{"compound": "Co3TlO6", "space_group": "C2/m", "method": "r2SCAN+U", "energy of formation [eV/atom]": -1.09}